Computed values

[RPBE on rescaled r2SCAN geometries] ScAl₃ (Pm3̄m), unsupported (111) film with a thickness of 0.71 nm, made, 3-atomic-layer slab, ordered F adsorption on the top side at a coverage of 3.5 × 10¹⁴ atoms/cm², conduction along [101̄] at 300 K (remark: not checked against measurements): conductivity relative to bulk at the same constant relaxation time = 0.233
[RPBE on rescaled r2SCAN geometries] MoP (P6̄m2), free-standing [21̄1̄0] nanowire (d = 1.21 nm), longitudinal transport at 300 K, one 26-atom Mo₁₃P₁₃ unit per period (remark: not checked against measurements; functionals differ widely on its moments): conductivity relative to bulk at the same constant relaxation time = 0.246, ratio of majority-spin to total ballistic conductance = 46 %
[RPBE on rescaled r2SCAN geometries] NbSi₂ (P6₂22), unsupported (0001) film with a thickness of 0.44 nm, made, 2-atomic-layer film with current flowing along [101̄0] at 300 K (remark: not checked against measurements): conductivity relative to bulk at the same constant relaxation time = 2.83